DFT results

- zinc-blende ZnSe [F-43m], La on Zn's site, with the pure elements as reservoirs: rev-vdW-DF2 with HSE06 band edges (remark: not converged with the cell's size; not checked against measurements) formation energy ΔE_f with the Fermi level at the center of the bandgap -1.35 eV, equilibrium charge state for a mid-gap Fermi level 1 e
- clean Si(111)-2×2 with adatoms, band of the antisymmetric Si-H stretch of SiH2 bonded to C and Si (one mode per cell) at the reacting site after the step SiH3CH3(g) → SiH2CH3* + H* (at an adatom and the nearest rest atom (bare Si and bare Si)), A_cell = 1.5 nm²: PBEsol (remark: the product may have lower forms) wave number (harmonic) 2118 1/cm
- cubic yttrium sesquioxide, Y-site vacancy, lowest-energy configuration for each charge state: HSE06 (remark: not checked against measurements) charge-state -3 relaxation volume, Fermi level pinned to the valence band edge 14.3 Å3, relaxation volume for q = -3, E_F at the CBM 0.3 Å3, rate of change of the formation energy with equibiaxial tensile strain in (001), charge -3, Fermi level at the top of the valence band -135 meV/%, dE_f/dε for uniaxial stress ∥ [110] (ε > 0 in tension, q = -3, E_F = E_VBM, min. over orientations) -97 meV/%, strain coefficient of the formation energy (tension positive) for uniaxial loading along [110] with free lateral relaxation, most positive over orientations, charge -3, Fermi level at E_V -12 meV/%
- SiC (carborundum) [P6₃mc, #186], Tl substituting for Si at the (0001) single Shockley-type stacking fault, (3,1) in Zhdanov notation,, polytype 4H, Zhdanov numbers along the outward normal of the Si face, net charge -1: r2SCAN (VASP) net atomic charge of Tl from Bader analysis, site nearest the fault plane 0.8 e, minimum Tl–C separation for the site nearest the fault plane 2.160 Å, Tl off-site displacement (site nearest the fault plane) 0.01 Å, thallium Bader net charge away from the fault (bulk-like site) 0.8 e, minimum Tl–C distance far from the fault plane 2.163 Å, off-center displacement of Tl far from the fault 0.01 Å
- a-InGaZnO (In:Ga:Zn = 1:3:2), Zn atom (neighbours O at 1.91, 1.94, 1.96 and 2.32 Å; nearest metal Ga at 2.82 Å; 2.35 Å from the defect) at interstitial H (charge +1; as a hydroxyl; nearest metals Zn at 2.4 Å, Zn at 2.5 Å, Ga at 2.6 Å, Zn at 2.7 Å and In at 2.7 Å): r²SCAN (remark: not checked against measurements; a learned potential made the glass; without the cell's charged background, about 0.2 eV higher per unit of positive charge; with the core hole its sign may differ) Zn 1s binding energy shift without final-state effects, relative to the Zn average in the defect-free film 0.72 eV, Zn 1s binding energy shift without final-state effects, relative to the same atom in the absence of the defect 0.57 eV
- zircon (ZrSiO₄), N substitutional on O, charge 0, spin 1/2, about Cs symmetry, nucleus: Zr with 7 O at 2.12 to 2.30 Å and 1 N at 2.19 Å, 2.19 Å from the atom with the most spin: HSE06 (remark: the isotropic part lacks core polarization) axial hyperfine parameter b of ⁹¹Zr (defined by A∥ = a + 2b) -1.03 MHz
- gas-phase ion-pair formation e⁻ + TiCl3(NEtMe) → TiCl2(NEtMe)⁺ (rearranged) + Cl⁻ + e⁻: PBE0-D3(BJ)//ωB97X-D3(BJ) (remark: not checked against measurements) 0 K thermochemical threshold energy 7.89 eV
- cyclo[CCH2CH2CHCCH2CH2CH] adsorbed on Ir(111): r2SCAN+rVV10//rev-vdW-DF2 (remark: the same calculation in rev-vdW-DF2 missed its lab check) E_f (vs. CH₄(g), H₂(g)) 6.88 eV
- dissociative attachment process e + CHClI → Cl + CHI⁻ in the gas phase: CCSD(T)//ωB97X-D3(BJ) (remark: not checked against measurements) 0 K thermochemical threshold energy 1.92 eV
- h-boron nitride, N-site vacancy, at the measured lattice, charge -1, atom: N with 3 B at 1.43 to 1.48 Å, 2.5 Å from the defect: r²SCAN (remark: the vacancy's electrons may be shared out unevenly) N Bader charge q (ground state) -2.23 e, Bader charge difference Δq of N (defective minus pristine crystal) -0.01 e
- MeCHO adsorbed on Si0.5Ge0.5(100)-(2×1), with one H on each dimer atom, coverage 0.82 per nm², intact: r2SCAN+rVV10 (remark: one random arrangement of the alloy; at best metastable, as a reacted form is lower in r2SCAN+rVV10) Q_Bader(adsorbate), net -0.03 e, vacuum level shift ΔE_vac due to adsorption -0.67 eV
- amorphous In-Zn oxide (In:Zn = 1:5), O atom (bonded to 2 In and 1 Zn; to 2 In and 2 Zn without the defect; 1.91 Å from the defect) at an O vacancy holding two H (charge +2; as one H on metal and a hydroxyl; the missing O was bonded to 3 In; nearest metals In at 2.1 Å, In at 2.2 Å, In at 2.9 Å, Zn at 3.5 Å and In at 3.6 Å): r²SCAN (remark: such values missed their lab check; a learned potential made the glass) ¹⁷O quadrupole coupling constant (C_Q) -5.43 MHz, quadrupole asymmetry parameter η 0.82
- dissociation of CF₃CHO into CF₃CO and H in the gas phase, parent molecule: trifluoroacetaldehyde: ωB97M-V//ωB97X-D3(BJ) (remark: not checked against measurements) dissociation energy at 0 K 3.90 eV
- HfSi (hafnium monosilicide) [Pnma, #62], Hf-site vacancy: RPBE (remark: the same calculation in r2SCAN missed its lab check on diffusion in compounds; a lower path may exist) migration energy along a 3.79 eV, sum of defect formation energy and migration barrier along a, stoichiometric crystal at 300 °C 5.79 eV, activation energy for migration along [001] 3.79 eV, activation enthalpy for diffusion parallel to c, ΔH_f + ΔH_m, at stoichiometry and 300 °C 5.79 eV
- Al2Ca [Fd-3m], interstitial Cl: r²SCAN point-defect relaxation volume from a 192-site supercell calculation 30.2 Å3, nearest defect atom–Al distance 2.28 Å, QTAIM charge of the Cl defect atom -1.18 e
- S_Al substitution at the Σ3 (112)[1-10] STGB in CsCl-type RuAl, 2.29 solute atoms/nm²: r2SCAN + Landauer transport (remark: this method missed its lab check on pure metals' clean boundaries; may not be converged) change in specific resistance relative to the clean grain boundary 0.152 fΩ m², RA 0.807 fΩ m², mean electron reflection probability 52.5 %, Landauer conductance per unit area 0.6501 ×10¹⁵ S/m²
- Mg at the Mo(001)/TiN(001) coincidence interface, substitutional at the Mo site under greatest compression, 0.79 nm² per solute, 8:9 supercell matching, rotation 45°, in-plane strain in TiN of -0.7% and -0.7%: r²SCAN (remark: not checked against measurements; an idealized interface, with no sites tried inside the TiN) E_seg vs. substitutional solute in bulk Mo (E_seg < 0: segregation favored) -0.01 eV
- reaction HCOOH* → HCO* + OH* on Mo(110) precovered with 1.7 PhEt per nm², 1.75 nm² cell, PhEt: ethylbenzene: harmonic transition-state theory on rev-vdW-DF2 (remark: this method missed its lab check on clean surfaces' barriers; the search may have missed a lower arrangement of the layer; any barrier to entering the layer is left out) log₁₀ of the reaction probability per gas-surface collision at 300 °C, without blocking by the layer 0.0
- Hf in place of Zr at the 180° domain wall on (010) in polar orthorhombic (Pca21) Hf0.5Zr0.5O2, with the tetragonal pattern reversed and the polar layers in register, which is locally Pbca, cations ordered in planes that alternate along c, charge 0, defect at (0.5, 0, 0.5) of the non-polar parent's cell, one defect per 53 Å² of wall: r2SCAN+rVV10 (remark: not checked against measurements) binding energy of the defect to the domain wall, positive for attraction 0.005 eV, magnitude of the defect energy difference between the two domains 0.000 eV
- Mo₅Ge₃ [I4/mcm, #140], DFT-r2SCAN optimised crystal structure: PBEsol mean Fermi velocity v_F 3.23 ×10⁵ m/s
- In-doped tetragonal (P42/nmc) HfO₂ with In on 6.25% of cation sites and compensating vacancies on 1.56% of O sites, lattice-matched to the polar phase's (111) plane under +2% biaxial strain, own minimum-energy orientation, cation disorder from a single Hf₃₀In₂O₆₃ SQS: LDA (remark: the same calculation in r2SCAN+rVV10 missed its lab check; the tetragonal cell is distorted, and is tetragonal only on average) mean static relative permittivity at constant strain 31.5, out-of-plane static dielectric constant (constant strain, fourfold axis ~55° from the surface normal) 26.7, minimum principal value of the static relative permittivity tensor at fixed strain 19.6, middle principal static relative permittivity at fixed strain 33.2, largest principal low-frequency dielectric constant, clamped (fixed strain) 41.8
- xenon–rhenium neutral-atom pair in isolation, most stable electronic state found, plus sign indicates excess positive charge on the Re side: scalar-relativistic r2SCAN dipole moment μ at an interatomic distance of 0.4 Å 0.26 D, dipole moment μ at an interatomic distance of 0.45 Å 3.18 D, dipole moment μ at an interatomic distance of 0.5 Å 3.56 D, dipole moment μ at an interatomic distance of 0.6 Å -1.11 D, dipole moment μ at an interatomic distance of 0.7 Å -4.21 D, dipole moment μ at an interatomic distance of 0.8 Å -5.28 D
- amorphous Si3N4 with 4.3 NH2 and 4.3 NH per nm², reaction Ru(chd)(CO)3 → RuC9H8O3(NH2)* (in which the surface's Si-N bond parts, with what it took from the surface in brackets; Ru(chd)(CO)3 = tricarbonyl(1,3-cyclohexadiene)ruthenium), 1.16 nm² cell, gas at 10 Pa: transition-state theory on HSE06-D3(BJ)//r2SCAN+rVV10 (remark: r2SCAN+rVV10 missed its lab check on sticking probabilities; its edge-sharing tetrahedra may be unusually reactive; one patch of a glass that a learned potential made; the product can fall back, so it assumes a further step that takes 1 s; the slab has a lower form; with estimated vibrations) lg(r_net / s⁻¹) per site, competing pathways excluded, T = 150 °C -13.4, lg(r_net / s⁻¹) per site, competing pathways excluded, T = 250 °C -11.4, lg(r_net / s⁻¹) per site, competing pathways excluded, T = 350 °C -10.5, lg(r_net / s⁻¹) per site, competing pathways excluded, T = 450 °C -11.1
- amorphous Si₄₀O₄₀N₁₈C₁₀H₁₄ cell representing SiOCN with 11 at.% H, reaction Si-O + HF → Si-F + H-O of one molecule with one Si-O bond, one representative 1.63 Å bond in a 126° Si–O–Si linkage, with 2 O, 1 N and 1 C ligands on the attacked Si and 2 Si on the leaving O: r2SCAN+rVV10 (remark: this method missed its lab check on reaction energies; the glass is a bond-switching model; the attacked bond doesn't fully break) ΔE_r with respect to the isolated gas molecule and the empty glass host (exothermic if < 0) 0.46 eV